Relaxed structures from a DFT study of Cd on In's site at the In core of the 30° Shockley partial in InP (F-43m)

They can include metastable forms and reference structures, such as a clean host or a free molecule. Learned potentials proposed many of the starting structures, and made any amorphous part.

The defect in the dipole's cell (CdIn287P288, charge +1), relaxed in r2SCAN:
576
Lattice="22.3452 -20.4671 0.9988 21.172 20.4671 -0.9253 0 0 16.707" pbc="T T T"
P 13.006 9.791 -0.405
P 27.513 9.781 -0.253
In 15.435 10.634 -0.277
In 29.908 10.641 -0.344
P 15.466 13.193 -0.261
P 17.895 6.388 -0.225
P 25.143 6.373 -0.187
In 20.312 7.229 -0.187
In 27.542 7.229 -0.24
P 20.284 9.783 -0.208
In 22.695 10.63 -0.201
P 22.698 13.186 -0.168
In 17.887 14.044 -0.178
In 25.103 14.037 -0.2
P 22.81 2.965 -0.098
In 17.969 3.837 -0.15
In 25.21 3.819 -0.116
P 17.974 16.602 -0.089
P 25.13 16.592 -0.121
In 20.391 17.468 -0.065
In 15.861 0.444 0.039
In 22.948 0.413 0.034
P 13.523 -0.478 0.142
In 20.703 -2.983 0.175
In 13.549 -3.032 0.294
In 27.979 -3 0.258
P 30.529 -7.234 0.397
P 32.983 -3.754 0.389
In 11.176 -6.563 0.483
In 32.954 -6.338 0.485
P 11.227 -4.049 0.493
P 8.738 -7.285 0.617
In 6.346 -3.006 0.735
In 35.447 -2.946 0.817
P 6.391 -0.443 0.868
In 4.056 0.468 0.985
P 42.938 -0.436 1.082
In 40.539 0.425 1.134
P 35.602 -0.39 1.226
P 4.407 3.002 1.241
In 6.859 3.833 1.303
P 6.922 6.389 1.421
In 35.926 3.904 1.514
P 9.974 -0.636 1.632
P 35.97 6.45 1.557
In 9.361 7.205 1.619
P 11.893 2.922 1.719
P 33.522 3.13 1.701
In 31.136 7.307 1.723
P 31.129 9.846 1.736
In 11.798 10.669 1.667
In 14.303 3.827 1.847
P 14.245 6.383 1.766
P 28.759 6.392 1.842
P 16.655 9.783 1.82
In 26.309 10.631 1.844
In 28.812 3.836 1.923
P 21.525 6.376 1.909
In 16.669 7.227 1.853
In 23.934 7.225 1.902
P 23.904 9.78 1.885
In 19.074 10.632 1.879
P 19.094 13.19 1.911
P 26.305 13.185 1.874
In 21.506 14.044 1.93
P 31.261 -0.459 2.032
P 19.186 2.975 1.96
P 26.422 2.968 1.977
In 21.596 3.822 1.981
P 21.571 16.602 2.019
In 23.98 17.469 1.995
P 24.168 -0.445 2.131
In 12.244 0.412 2.145
In 19.354 0.427 2.142
In 26.56 0.415 2.113
In 21.936 -16.619 2.24
P 16.952 -0.424 2.189
P 19.526 -17.483 2.284
P 22.005 -14.061 2.33
In 24.423 -13.212 2.339
In 21.994 -6.393 2.343
P 21.923 -3.838 2.269
In 17.103 -2.976 2.301
In 24.334 -2.997 2.283
In 33.509 0.656 2.324
In 17.205 -13.183 2.394
P 24.444 -10.653 2.372
P 17.202 -10.632 2.424
In 19.612 -9.789 2.375
In 26.866 -9.812 2.419
P 26.855 -7.252 2.39
P 19.582 -7.235 2.359
In 14.753 -6.397 2.447
P 14.709 -3.842 2.409
P 29.228 -3.847 2.37
In 31.649 -2.972 2.403
In 29.278 -6.407 2.464
In 9.962 -3.099 2.475
P 31.729 -10.687 2.564
In 12.374 -9.807 2.568
P 12.357 -7.26 2.609
P 34.166 -7.221 2.604
In 7.532 -6.436 2.714
In 36.604 -6.402 2.814
P 7.56 -3.885 2.773
In 7.819 0.43 2.801
P 36.662 -3.839 2.907
In 39.11 -3.016 3.001
P 2.968 -0.438 3.091
In 0.579 0.435 3.141
P 39.363 -0.461 3.214
In 36.977 0.378 3.298
P 8.134 2.929 3.376
P 37.1 2.962 3.555
In 10.592 3.725 3.746
P 10.584 6.308 3.73
In 34.775 7.283 3.661
In 32.377 3.991 3.821
P 32.348 6.518 3.803
In 13.001 7.212 3.837
P 13.007 9.784 3.774
In 29.921 10.666 3.837
In 27.551 7.242 3.932
P 27.523 9.796 3.924
In 15.434 10.63 3.898
P 15.46 13.193 3.913
P 15.527 2.971 3.973
P 30.039 2.969 3.988
In 17.954 3.817 4.032
P 17.889 6.372 3.954
P 25.151 6.38 3.99
In 20.306 7.224 3.991
P 20.287 9.781 3.969
In 22.699 10.635 3.976
P 22.715 13.194 4.009
In 17.884 14.036 4.001
In 25.123 14.054 3.977
P 22.817 2.97 4.079
In 25.216 3.825 4.059
P 17.951 16.595 4.095
P 25.192 16.615 4.056
In 20.37 17.459 4.115
P 27.743 -0.455 4.228
P 20.587 -0.436 4.221
In 15.664 0.428 4.24
In 22.98 0.42 4.214
In 30.129 0.392 4.165
P 23.13 -17.475 4.325
In 25.552 -16.613 4.335
In 18.322 -16.623 4.381
P 25.629 -14.056 4.431
In 20.801 -13.206 4.424
P 23.207 -7.243 4.438
P 18.317 -3.837 4.383
P 25.562 -3.849 4.387
In 20.718 -2.987 4.353
In 27.98 -3.003 4.431
P 13.224 -0.432 4.37
P 18.391 -14.061 4.466
In 28.055 -13.211 4.501
P 20.813 -10.647 4.461
P 28.092 -10.648 4.519
In 16.004 -9.791 4.524
In 23.229 -9.8 4.457
P 15.975 -7.241 4.518
In 18.379 -6.39 4.45
In 25.627 -6.406 4.467
In 13.476 -2.982 4.476
P 13.603 -10.645 4.62
In 30.521 -9.802 4.632
P 30.534 -7.227 4.572
P 32.987 -3.733 4.551
In 11.112 -6.351 4.67
In 32.955 -6.323 4.662
P 11.058 -3.762 4.687
P 8.732 -7.251 4.797
In 6.434 -2.999 4.904
In 35.46 -2.985 4.997
P 6.73 -0.439 4.994
In 4.283 0.427 5.132
In 33.602 0.653 5.136
P 42.889 -0.447 5.276
In 40.507 0.428 5.339
P 35.846 -0.474 5.44
P 4.442 2.982 5.408
In 6.882 3.816 5.461
P 6.932 6.378 5.584
In 35.964 3.91 5.656
P 35.984 6.453 5.732
In 9.364 7.204 5.788
In 11.796 10.669 5.842
P 11.841 2.887 5.926
P 33.579 3.104 5.873
P 14.23 6.359 5.948
In 31.137 7.304 5.905
P 31.129 9.844 5.916
In 14.273 3.796 6.035
P 28.759 6.393 6.014
In 16.658 7.214 6.028
P 16.651 9.773 5.994
In 26.306 10.626 6.019
P 19.19 2.976 6.135
In 28.815 3.836 6.051
P 21.526 6.377 6.085
In 23.933 7.225 6.076
P 23.901 9.779 6.062
In 19.07 10.627 6.054
P 19.095 13.185 6.086
P 26.298 13.179 6.058
In 21.508 14.044 6.102
P 31.496 -0.379 6.245
P 26.426 2.969 6.153
In 21.599 3.824 6.154
P 21.576 16.603 6.186
In 23.984 17.478 6.153
P 16.971 -0.434 6.287
P 24.17 -0.443 6.325
In 19.366 0.427 6.28
In 26.561 0.417 6.306
In 21.929 -16.614 6.419
P 19.518 -17.48 6.457
P 22.003 -14.056 6.507
In 24.418 -13.199 6.516
P 24.447 -10.641 6.548
P 19.583 -7.232 6.543
In 21.995 -6.392 6.523
P 14.71 -3.852 6.535
P 21.925 -3.837 6.454
P 29.261 -3.82 6.536
In 17.102 -2.984 6.458
In 24.337 -2.996 6.459
In 17.216 -13.179 6.566
P 17.206 -10.628 6.608
In 19.616 -9.787 6.555
In 26.871 -9.8 6.598
P 26.867 -7.238 6.565
In 14.758 -6.405 6.604
In 29.292 -6.388 6.64
In 31.683 -2.923 6.581
In 12.103 0.405 6.566
P 31.729 -10.688 6.739
In 12.374 -9.812 6.698
P 12.359 -7.267 6.696
P 34.163 -7.222 6.778
In 7.525 -6.448 6.907
In 9.926 -3.098 6.917
In 36.605 -6.423 7.004
P 7.528 -3.902 6.997
P 36.66 -3.862 7.084
In 39.1 -3.014 7.193
P 2.994 -0.426 7.188
In 7.678 0.447 7.227
In 0.595 0.435 7.276
P 39.352 -0.457 7.437
In 36.991 0.456 7.513
P 8.089 2.965 7.578
P 9.931 -0.626 7.741
P 37.12 3.007 7.73
In 34.77 7.306 7.823
In 10.56 3.744 7.942
In 32.363 3.935 7.94
P 10.575 6.321 7.908
P 32.363 6.474 7.971
In 12.996 7.215 8.013
P 13.006 9.786 7.95
In 29.907 10.643 8.017
P 15.555 2.977 8.146
P 17.893 6.389 8.131
In 27.542 7.23 8.104
P 20.282 9.784 8.148
P 27.512 9.781 8.101
In 15.436 10.623 8.075
P 15.469 13.18 8.094
P 30.015 3.003 8.158
In 17.966 3.839 8.204
In 25.21 3.822 8.23
P 25.142 6.375 8.167
In 20.31 7.23 8.167
In 22.694 10.631 8.153
P 22.698 13.186 8.189
In 17.887 14.041 8.176
In 25.102 14.038 8.155
P 25.13 16.592 8.236
In 30.194 0.456 8.278
P 22.81 2.967 8.255
P 17.968 16.601 8.271
In 20.388 17.465 8.291
P 20.545 -0.43 8.404
P 27.816 -0.442 8.39
In 15.859 0.445 8.392
In 22.95 0.415 8.395
P 23.136 -17.475 8.494
In 25.561 -16.615 8.496
In 20.704 -2.982 8.529
P 13.522 -0.478 8.496
In 18.354 -16.61 8.566
P 18.4 -14.053 8.644
P 25.631 -14.058 8.597
In 20.809 -13.2 8.604
P 20.821 -10.642 8.638
In 23.236 -9.796 8.635
P 23.216 -7.238 8.614
In 18.366 -6.383 8.628
In 25.635 -6.398 8.641
P 18.297 -3.828 8.562
P 25.574 -3.839 8.558
In 13.548 -3.032 8.648
In 27.993 -2.998 8.593
In 28.061 -13.224 8.668
P 28.091 -10.658 8.693
In 15.99 -9.783 8.699
P 15.957 -7.229 8.698
P 30.528 -7.233 8.749
P 32.968 -3.751 8.73
P 13.576 -10.613 8.795
In 30.518 -9.808 8.809
In 11.175 -6.562 8.837
In 32.952 -6.342 8.845
P 11.226 -4.048 8.848
P 8.738 -7.284 8.975
In 6.346 -3.005 9.091
In 35.436 -3.042 9.18
P 6.391 -0.442 9.224
In 4.056 0.468 9.344
P 42.942 -0.44 9.456
In 40.546 0.423 9.532
P 35.729 -0.465 9.557
P 4.406 3.002 9.596
In 6.859 3.832 9.657
In 35.99 3.931 9.831
P 6.921 6.387 9.775
In 33.558 0.656 9.947
P 35.976 6.466 9.896
P 9.974 -0.635 9.985
In 9.36 7.203 9.972
In 11.795 10.671 10.02
P 11.892 2.922 10.072
P 33.57 3.145 10.052
P 14.244 6.384 10.12
In 31.146 7.289 10.068
P 31.134 9.831 10.091
In 14.302 3.828 10.201
In 28.797 3.851 10.236
P 28.76 6.401 10.191
In 16.667 7.231 10.21
P 16.651 9.788 10.18
P 23.901 9.782 10.239
In 19.07 10.635 10.235
In 26.306 10.632 10.196
P 26.304 13.185 10.228
P 19.183 2.977 10.313
P 26.42 2.968 10.325
In 21.592 3.825 10.331
P 21.522 6.379 10.263
In 23.93 7.228 10.253
P 19.089 13.193 10.269
In 21.502 14.044 10.286
P 31.385 -0.449 10.444
P 21.566 16.602 10.376
In 23.975 17.467 10.35
P 16.948 -0.425 10.542
P 24.193 -0.441 10.483
In 12.243 0.412 10.498
In 19.348 0.429 10.494
In 26.591 0.417 10.461
P 19.531 -17.482 10.643
In 21.943 -16.618 10.598
P 21.932 -3.834 10.622
In 24.345 -2.994 10.632
P 22.007 -14.059 10.685
In 17.218 -13.176 10.741
In 24.425 -13.209 10.693
P 24.446 -10.649 10.725
In 19.616 -9.785 10.727
P 19.586 -7.231 10.712
P 26.858 -7.245 10.742
In 21.998 -6.389 10.695
P 29.231 -3.833 10.71
In 17.103 -2.977 10.655
P 17.205 -10.627 10.775
In 26.868 -9.807 10.773
In 14.753 -6.399 10.8
In 29.282 -6.401 10.82
P 14.709 -3.844 10.762
In 9.962 -3.099 10.83
In 31.669 -3.022 10.795
P 31.727 -10.69 10.918
In 12.375 -9.81 10.917
P 12.357 -7.264 10.961
P 34.165 -7.225 10.959
In 7.531 -6.433 11.069
P 7.56 -3.883 11.128
In 36.604 -6.391 11.165
In 7.822 0.431 11.155
P 36.639 -3.853 11.262
In 39.059 -3.029 11.35
P 2.969 -0.439 11.451
In 0.58 0.433 11.509
P 39.284 -0.456 11.582
In 36.923 0.476 11.703
P 8.135 2.929 11.73
P 37.107 3.028 11.912
In 34.782 7.277 12.011
In 10.593 3.726 12.1
P 10.585 6.309 12.084
P 32.362 6.477 12.148
P 13.006 9.788 12.128
In 32.327 3.95 12.158
In 13.001 7.216 12.191
In 29.922 10.664 12.186
P 15.526 2.972 12.327
P 29.992 3.001 12.338
P 17.887 6.375 12.309
P 25.147 6.382 12.34
In 20.304 7.226 12.346
In 27.544 7.247 12.281
P 20.284 9.783 12.324
P 27.522 9.798 12.275
In 15.428 10.648 12.257
In 22.696 10.636 12.331
P 15.447 13.209 12.278
In 25.121 14.053 12.331
P 22.813 2.97 12.427
In 17.952 3.82 12.386
In 25.208 3.829 12.404
P 22.713 13.194 12.363
In 17.87 14.049 12.355
P 17.93 16.609 12.447
P 25.191 16.614 12.41
In 30.157 0.463 12.516
In 20.351 17.459 12.468
P 27.792 -0.452 12.574
P 20.585 -0.437 12.568
In 15.662 0.428 12.593
In 22.976 0.42 12.554
P 23.13 -17.476 12.684
In 18.352 -16.602 12.742
In 25.551 -16.614 12.691
P 18.319 -3.838 12.736
P 25.571 -3.841 12.74
In 20.72 -2.988 12.704
P 13.222 -0.433 12.724
P 25.626 -14.058 12.786
P 18.394 -14.045 12.822
In 20.808 -13.197 12.78
P 20.816 -10.64 12.814
In 23.232 -9.796 12.81
P 23.211 -7.238 12.791
In 18.379 -6.391 12.803
In 25.631 -6.401 12.82
In 13.476 -2.982 12.829
In 27.994 -3.009 12.785
In 28.051 -13.216 12.854
P 28.084 -10.655 12.872
In 16.003 -9.793 12.876
P 15.975 -7.244 12.871
P 30.519 -7.243 12.926
P 32.954 -3.766 12.9
P 13.6 -10.652 12.971
In 30.512 -9.812 12.986
In 11.113 -6.353 13.023
In 32.935 -6.328 13.014
P 11.058 -3.764 13.041
P 8.733 -7.253 13.149
In 6.433 -2.998 13.258
Cd 35.401 -3.016 13.349
P 6.735 -0.439 13.348
In 4.289 0.427 13.486
P 42.858 -0.444 13.629
In 40.467 0.424 13.698
P 35.703 -0.446 13.759
P 4.445 2.981 13.762
In 6.884 3.816 13.815
P 6.933 6.378 13.937
In 35.981 3.932 14.035
P 35.975 6.469 14.096
In 9.366 7.206 14.141
In 33.566 0.688 14.243
P 33.552 3.178 14.25
In 31.139 7.296 14.248
In 11.798 10.681 14.195
P 11.842 2.888 14.28
P 14.23 6.361 14.302
P 16.648 9.78 14.349
P 31.131 9.836 14.259
In 14.274 3.798 14.39
In 28.782 3.856 14.429
P 21.526 6.376 14.438
P 28.753 6.405 14.365
In 16.657 7.22 14.383
In 23.933 7.224 14.43
P 23.901 9.778 14.415
In 19.067 10.632 14.408
In 26.306 10.625 14.373
P 19.09 13.191 14.436
P 26.298 13.178 14.41
P 19.191 2.975 14.487
P 26.407 2.967 14.498
In 21.6 3.823 14.507
In 21.504 14.046 14.455
P 21.57 16.605 14.534
In 23.98 17.477 14.504
P 16.97 -0.434 14.639
P 31.381 -0.439 14.632
In 19.365 0.426 14.63
In 26.547 0.415 14.637
P 24.16 -0.447 14.662
P 19.512 -17.483 14.821
In 21.925 -16.615 14.776
P 21.926 -3.838 14.807
In 17.102 -2.985 14.81
In 24.337 -2.998 14.813
P 21.999 -14.057 14.863
In 17.215 -13.174 14.926
In 24.415 -13.201 14.871
P 24.443 -10.644 14.902
In 19.615 -9.786 14.909
P 19.582 -7.232 14.897
P 26.859 -7.243 14.921
In 21.995 -6.393 14.877
P 14.71 -3.854 14.888
P 29.237 -3.829 14.908
In 31.682 -3.012 14.94
In 12.104 0.405 14.92
P 17.203 -10.625 14.963
In 26.867 -9.804 14.953
P 12.359 -7.272 15.049
In 14.758 -6.407 14.957
In 29.284 -6.398 14.995
P 31.731 -10.687 15.091
In 12.375 -9.817 15.053
P 34.166 -7.214 15.127
In 7.525 -6.449 15.258
P 7.529 -3.903 15.349
In 9.927 -3.098 15.27
In 36.597 -6.359 15.366
P 36.644 -3.815 15.453
P 2.993 -0.426 15.535
In 39.063 -3.019 15.555
In 0.594 0.434 15.616
In 7.681 0.448 15.581
P 39.268 -0.448 15.778
In 36.891 0.474 15.884
P 8.091 2.966 15.932
P 9.932 -0.626 16.095
P 37.099 3.023 16.111
In 34.764 7.305 16.202
In 10.561 3.746 16.296
P 10.576 6.323 16.262
P 32.348 6.495 16.327
In 32.321 3.961 16.368
In 12.997 7.219 16.366
P 15.557 2.976 16.5
P 29.982 3.003 16.51
P 27.745 -0.451 16.732
In 30.108 0.458 16.67
P 23.136 -17.477 16.847
In 25.561 -16.616 16.848
P 20.543 -0.432 16.753
In 18.337 -16.607 16.925
P 18.295 -3.829 16.915
P 25.563 -3.846 16.918
P 18.394 -14.05 17.002
P 25.631 -14.059 16.951
In 20.804 -13.201 16.959
In 28.061 -13.225 17.021
P 28.091 -10.66 17.046
P 20.817 -10.644 16.992
In 23.232 -9.799 16.99
P 23.211 -7.243 16.969
In 18.365 -6.384 16.982
In 25.629 -6.404 16.998
In 15.988 -9.783 17.057
P 15.956 -7.23 17.053
P 13.574 -10.613 17.153
In 30.518 -9.809 17.16
